Simulation summary

Q: What does r2SCAN+rVV10 give for a surface Si atom (bonded to F and 3 O, and to N of the adsorbate; 1.2 Å below the adsorbate-free surface's top heavy atom) beside intact adsorbed pyridine on F-covered α-cristobalite SiO2(101) (F coverage = 4.9 nm⁻²) (coverage 0.61 per nm²)?
A: The bond length Si-F is 1.60 Å, the shortest bond length Si-O is 1.64 Å, the longest bond length Si-O is 1.69 Å and the bond length Si-N (to the adsorbate) is 2.11 Å.

Q: What does r2SCAN+rVV10 give for a Si atom (bonded to F and 3 C) of gaseous fluorotrimethylsilane (SiMe3F) (isolated molecule)?
A: The bond length Si-F is 1.61 Å and the bond length Si-C is 1.86 Å.